formula; space group; system; method; remark; result; expt.
InSn2; Pnnm, No. 58; -; HSE06 hybrid DFT; -; density of states within about 0.2 eV of the Fermi energy 0.406 states/eV per atom; -
TiIn; P4/mmm; on the lattice of TiAl; DFT-LDA; -; "density of states within about 0.2 eV of the Fermi energy 0.724 states/eV per atom; Fermi-surface average of vF 3.913 10⁵ m/s; orientationally averaged unscreened plasma frequency 4.604 eV; ab-plane unscreened plasma frequency 4.985 eV; free-carrier plasma energy in the c direction 3.730 eV; direction-averaged ρλ 10.52 10⁻¹⁶ Ω m²"; -
Sc4HfCu; P4/mmm, No. 123; with the lattice vectors of Sc4HfAg; DFT-LDA; -; density of states within about 0.2 eV of the Fermi energy 1.379 states/eV per atom; -
L10 NiFe; P4/mmm; -; HSE03; doubtful: it relaxed to a cell whose proportions differ from the given one's by over 8%; "density of states within about 0.2 eV of the Fermi energy 0.317 states/eV per atom; degree of spin polarisation around EF -30.12 %; largest single-site spin moment (m_max) 3.414 μ_B"; Fe0.5Ni0.5 (alloy, Fm-3m): ordered moment 2.6 μB (for Fe, neutron diffraction and magnetometry)